Simulation summary

orthorhombic Ba5RhAu2 [No. 55]
functional: PET-OMAD-S (machine-learned potential)
shear modulus (Hill average): 10.40 GPa
Young's modulus (Hill average): 27.19 GPa
Poisson's ratio (Hill average): 0.307
longitudinal speed of sound in a polycrystal: 2.309 km/s
transverse speed of sound in a polycrystal: 1.219 km/s
elastic Debye temperature: 123.9 K

Cr2Co2NiPt3 [Fmmm]
functional: PET-OMat-S (machine-learned potential)
shear modulus (Hill average): 112.0 GPa
Young's modulus (Hill average): 279.3 GPa
highest zone-centre vibration of the computed cell: 263.7 cm⁻¹
energy of mixing from CrCoPt2 and CrCoNi2 in the P4/mmm structure: 4.012 meV/atom
Poisson's ratio (Hill average): 0.246
longitudinal speed of sound in a polycrystal: 4.935 km/s

tetragonal HfCo4Ge6 [No. 121]
functional: PET-OMat-S (machine-learned potential)
shear modulus (Hill average): 67.14 GPa
Young's modulus (Hill average): 172.9 GPa
elastic constant C11: 250.8 GPa
elastic constant C12: 78.48 GPa
elastic constant C13: 71.85 GPa
elastic constant C33: 273.8 GPa

orthorhombic ScAg2Zn [No. 63]
functional: PET-OMat-S (machine-learned potential)
shear modulus (Hill average): 19.44 GPa
Young's modulus (Hill average): 54.05 GPa
Poisson's ratio (Hill average): 0.390
longitudinal speed of sound in a polycrystal: 3.816 km/s
transverse speed of sound in a polycrystal: 1.619 km/s
elastic Debye temperature: 207.0 K